First-principles data

Al₇BN₈ (space group Cm), Feᵢ, chemically ordered alloy by DD-RSH-CAM (remark: a lower state may be missing; the carriers may be the host's own; a charge may not be stable; this method missed its lab check) -> lowest stable net charge -3 e